Calculated properties

Within DFT (r2SCAN), the substitutional-interstitial Cu-C pair (Cu on the Ru site) in Ru in P6₃/mmc, No. 194 (supercell with 96 lattice sites) is found to have a d(Cu–C) in the lowest-energy structure found of 1.96 Å.